{"compound": "cubic TiW(111) [bcc (111)]/rhombohedral RbHoS2(10-14) stack", "method": "r2SCAN+rVV10", "smallest cross-interface atomic separation [Å]": 2.37, "interfacial dipole [eV]": 0.690}
{"compound": "cubic LaZn(111)/hexagonal MoTe2(0001) stack", "method": "r2SCAN+rVV10", "smallest cross-interface atomic separation [Å]": 3.14, "interfacial dipole [eV]": -1.67}
{"compound": "hexagonal WS2(0001)/4H SiC(0001)A stack", "method": "r2SCAN+rVV10", "smallest cross-interface atomic separation [Å]": 2.40}
{"compound": "tetragonal TiAl(101)/orthorhombic Cd2GeAs4(100) stack", "method": "r2SCAN+rVV10", "smallest cross-interface atomic separation [Å]": 2.50, "interfacial dipole [eV]": -0.253}